orthorhombic Co5B2P in #69, Fe atom occupying a Co lattice site (4-fold site), site fraction 1/20 by HSE06 (remark: doubtful: it includes the strain energy of another functional's geometry) -> substitution energy E_sub 0.19 eV
Zr2InN MAX phase, C atom occupying a N lattice site, site fraction 1/8 by PET-OMat-S (machine-learned potential) -> substitution energy E_sub 1.32 eV